{"formula": "aqueous conversion of [MoO3(C2H3O2)(C2H4O2)]⁻ (distorted octahedral, singlet, ligand bound by 3 carboxyl O, protonated at carboxyl O) to [MoO2(C2H3O2)2(OH)(H2O)]⁻ (octahedral, singlet, ligand bound by 2 carboxyl O)", "case": "balanced by liquid water; ligand, in any protonation state: acetate", "xc": "LC-ωPBE-D3(BJ)/SMD//B3LYP-D4 with no outer waters", "remark": "not checked against measurements", "standard Gibbs energy change at 25 °C [kJ/mol]": 12.0}
{"formula": "aqueous conversion of [Al(C10H12N2O8)]⁻ (distorted octahedral, singlet, ligand bound by 2 amine N and 4 carboxyl O) to [Al(C10H12N2O8)(H2O)]⁻ (octahedral, singlet, ligand bound by 2 amine N and 3 carboxyl O)", "case": "balanced by liquid water; ligand, in any protonation state: ethylenediaminetetraacetate", "xc": "r2SCAN-D4/SMD//B3LYP-D4 with no outer waters", "remark": "not checked against measurements", "standard Gibbs energy change at 25 °C [kJ/mol]": 15.2}